{"formula": "wurtzite GaN", "sg": "#186", "case": "Ga vacancy complexed with a Fe dopant on a Ga site, charge -3, spin 5/2, about C1 symmetry, nucleus: Ga with 4 N at 1.92 to 1.96 Å, 3.2 Å from the atom with the most spin, the lower in isotropic coupling's size of 2 such", "xc": "PBEsol on HSE06 geometries", "remark": "the isotropic part lacks core polarization", "Fermi contact term for ⁶⁹Ga [MHz]": 9.93, "⁶⁹Ga anisotropic hyperfine parameter b (A∥ = a + 2b) [MHz]": 1.09}